Computed values

Task: estimate the PBE result for tetragonal Sr₂MgWO₆ (-1% biaxial strain in the (001) plane).
Answer: average volume per atom 12.6 A^3/atom

Q: What does PET-OMat-S+D3(BJ) (machine-learned potential) give for In₂TeSe in R3m, rhombohedral?
A: The average volume per atom is 32.1 A^3/atom.

Task: estimate the PET-MAD-S 1.6 (machine-learned potential) result for Hf₂ZrTiSi₄ in Pm, monoclinic (+4.5% biaxial strain in the (001) plane).
Answer: average volume per atom 17.5 A^3/atom

Task: estimate the PBEsol result for In₂GaAlN₄ in I4̄, tetragonal.
Answer: a 4.727 angstrom, c-axis length 9.276 angstrom, mass per unit volume 6.126 g/cm^3 and mean nearest-neighbor separation 1.970 angstrom

Q: What does SevenNet-l3i5 (machine-learned potential) give for ScLuTi₂O₆ in P3̄m1, trigonal (+0.8% biaxial strain in the (10-10) plane)?
A: The average volume per atom is 12.1 A^3/atom.

Task: estimate the r2SCAN result for TaNbO5 in Cm.
Answer: energy difference ΔE with respect to the P2/m ordered configuration -0.223 meV/atom

Q: What does GW (G0W0 from PBE) give for Ge₄SSeTe₂ in Pm, monoclinic?
A: The computed band-gap energy is 0.49 eV.

Task: estimate the HSE06@PBE result for GeSi₅N₈ in R3̄m, rhombohedral.
Answer: computed lowest direct band-gap energy E_dir 3.708 eV